We ran GW (G₀W₀@PBE) on Ti4Pt4In2BiSb [I-4] and found that its calculated bandgap is 0.95 eV. We ran PET-OMAD-S (machine-learned potential) on SrZn₂In [F4̄3m] and found that its average volume per atom is 22.2 Å3/atom. When TaVCu6Zn4 [I4/mmm] is calculated with GGA-PBEsol, the average volume per atom is 12.6 Å3/atom. We ran SCAN0 on Al₂Ge₂O₇ [C2/m] and found that its calculated bandgap is 6.85 eV. We ran AM05 on Hf₅Cd [P4/mmm] (uniaxially strained by +2% along [100]) and found that its average volume per atom is 21.3 Å3/atom. When V₂Fe [Fddd] is calculated with r²SCAN, the average volume per atom is 12.2 Å3/atom. When HfSi₂GeO₈ [Cmm2] is calculated with GGA-PBEsol, the static k value is 26.0. We ran r²SCAN on CaIn₂O₄ [Cmcm] (remark: doubtful) and found that its orientationally averaged effective hole mass (harmonic average) is 1.313 m₀.